Calculated properties

rhombohedral lanthanum aluminate [#167], Mn at the Al position, ground-state configuration in each charge state | HSE06 (remark: rough, as the host's stress is far from linear; the supercell may bias an open shell's anisotropy; not checked against measurements) | lowest of the three principal elastic dipole components, charge -1, Fermi level pinned to the VBM (positive = lattice dilation): 15.3 eV | intermediate principal value of the elastic dipole tensor (positive = expansive) for charge state -1, Fermi level at the VBM: 17.8 eV | largest principal value of the elastic dipole tensor in charge state -1 with the Fermi level at the VBM (positive for lattice expansion): 17.8 eV
silicon-I, Co in an interstitial position neighboring C at a substitutional site, ground-state configuration in each charge state | r2SCAN | lowest principal value of the force dipole tensor at defect charge q = 0 (positive when it dilates the crystal): -18.7 eV | P2 (q = 0), elastic dipole tensor eigenvalue with P1 ≤ P2 ≤ P3 (positive for expansion): -15.3 eV | highest principal component of the elastic dipole tensor, P_max (charge state 0, positive for expansion of the host): -10.2 eV
baddeleyite-type hafnium oxide, Sn at the Hf position neighboring La at the Hf position, ground-state configuration in each charge state | r2SCAN (remark: the supercell may bias an open shell's anisotropy; not checked against measurements) | lowest principal value of the force dipole tensor at defect charge q = 0 (positive when it dilates the crystal): 12.5 eV | P2 (q = 0), elastic dipole tensor eigenvalue with P1 ≤ P2 ≤ P3 (positive for expansion): 20.2 eV | highest principal component of the elastic dipole tensor, P_max (charge state 0, positive for expansion of the host): 28.6 eV
θ-Al2O3 [C2/m], Mg on Al's site next to a vacancy of O, in its lowest form at each charge | r2SCAN (remark: not checked against measurements) | lowest of the three principal elastic dipole components, charge +1, Fermi level pinned to the VBM (positive = lattice dilation): 3.5 eV | intermediate principal value of the elastic dipole tensor (positive = expansive) for charge state +1, Fermi level at the VBM: 4.5 eV | largest principal value of the elastic dipole tensor in charge state +1 with the Fermi level at the VBM (positive for lattice expansion): 13.2 eV